We ran r²SCAN+U on Ca2CoReO6 (P21/c) and found that its formation energy from the elements is -2.4 eV atom⁻¹.

We ran PBE on Li$_{4}$Mo$_{3}$O$_{8}$ (R3m, no. 160) and found that its formation energy from the elements is -2.0 eV atom⁻¹.